Simulation summary

Ba2NF (R-3m) / r²SCAN shifted to the HSE06 gap / computed onset above band gap: 0.20 eV / onset of direct absorption at 10 per μm: 2.98 eV / direct absorption at 589 nm: 1.0 per μm / efficiency of an ideal solar cell 0.5 μm thick by direct absorption: 20.1 %
SrCdAsI (R-3m) / r²SCAN+rVV10 shifted to the HSE06 gap / computed onset above band gap: 0.47 eV / onset of direct absorption at 10 per μm: 2.07 eV / direct absorption at 589 nm: 10 per μm / efficiency of an ideal solar cell 0.5 μm thick by direct absorption: 18.2 %
YIn3Se6 (P21/m) / r²SCAN+rVV10 shifted to the HSE06 gap / computed onset above band gap: 0.47 eV / onset of direct absorption at 10 per μm: 1.83 eV / direct absorption at 589 nm: 9.5 per μm / efficiency of an ideal solar cell 0.5 μm thick by direct absorption: 20.0 %
Na2OsCl6 (R-3) / r²SCAN+rVV10 shifted to the HSE06 gap / computed onset above band gap: 0.07 eV / onset of direct absorption at 10 per μm: 1.73 eV / direct absorption at 589 nm: 0.30 per μm / efficiency of an ideal solar cell 0.5 μm thick by direct absorption: 15.7 %
AgCoCl4 (P2/c) / r²SCAN+U+rVV10 shifted to the HSE06 gap / computed onset above band gap: 0.09 eV / onset of direct absorption at 10 per μm: 1.57 eV / direct absorption at 589 nm: 7.4 per μm / efficiency of an ideal solar cell 0.5 μm thick by direct absorption: 30.4 %
Zn2CoTeO6 (C2/c) / r²SCAN+U shifted to the HSE06 gap / computed onset above band gap: 1.06 eV / onset of direct absorption at 10 per μm: 4.14 eV / direct absorption at 589 nm: 0.00 per μm / efficiency of an ideal solar cell 0.5 μm thick by direct absorption: 3.3 %
W2MoSe2S4 (P3m1) / r²SCAN+rVV10 shifted to the HSE06 gap / computed onset above band gap: 0.62 eV / onset of direct absorption at 10 per μm: 2.21 eV / direct absorption at 589 nm: 3.5 per μm / efficiency of an ideal solar cell 0.5 μm thick by direct absorption: 14.4 %
V3O2F5 (Immm) / r²SCAN+U shifted to the HSE06 gap / computed onset above band gap: 0.56 eV / onset of direct absorption at 10 per μm: 4.15 eV / direct absorption at 589 nm: 0.00 per μm / efficiency of an ideal solar cell 0.5 μm thick by direct absorption: 6.3 %
Ba2Cd2O2TeS (P3m1) / r²SCAN+rVV10 shifted to the HSE06 gap / computed onset above band gap: 1.26 eV / onset of direct absorption at 10 per μm: 3.15 eV / direct absorption at 589 nm: 0.18 per μm / efficiency of an ideal solar cell 0.5 μm thick by direct absorption: 9.3 %
EuLuCuTe3 (Cmcm) / r²SCAN+rVV10 shifted to the HSE06 gap / computed onset above band gap: 0.28 eV / onset of direct absorption at 10 per μm: 2.71 eV / direct absorption at 589 nm: 3.9 per μm / efficiency of an ideal solar cell 0.5 μm thick by direct absorption: 23.2 %
Ba5SnBi2 (Pnma) / r²SCAN shifted to the HSE06 gap + spin-orbit coupling / computed onset above band gap: 0.11 eV / onset of direct absorption at 10 per μm: 1.08 eV / direct absorption at 589 nm: 42 per μm / efficiency of an ideal solar cell 0.5 μm thick by direct absorption: 15.5 %
LiMnPa2Se6 (R3) / r²SCAN+rVV10 shifted to the HSE06 gap / computed onset above band gap: 0.01 eV / onset of direct absorption at 10 per μm: 2.08 eV / direct absorption at 589 nm: 11 per μm / efficiency of an ideal solar cell 0.5 μm thick by direct absorption: 19.4 %
LiLaSbH (P4/nmm) / r²SCAN shifted to the HSE06 gap / computed onset above band gap: 0.73 eV / onset of direct absorption at 10 per μm: 1.42 eV / direct absorption at 589 nm: 40 per μm / efficiency of an ideal solar cell 0.5 μm thick by direct absorption: 5.9 %
Li7USe6 (R3) / r²SCAN shifted to the HSE06 gap / computed onset above band gap: 0.24 eV / onset of direct absorption at 10 per μm: 2.65 eV / direct absorption at 589 nm: 0.00 per μm / efficiency of an ideal solar cell 0.5 μm thick by direct absorption: 11.6 %
K3CoRh2Se6 (C2/m) / r²SCAN shifted to the HSE06 gap / computed onset above band gap: 0.23 eV / onset of direct absorption at 10 per μm: 2.21 eV / efficiency of an ideal solar cell 0.5 μm thick by direct absorption: 19.9 %
ZrTeS4 (P2/m) / r²SCAN+rVV10 shifted to the HSE06 gap / computed onset above band gap: 0.17 eV / onset of direct absorption at 10 per μm: 1.89 eV / efficiency of an ideal solar cell 0.5 μm thick by direct absorption: 26.8 %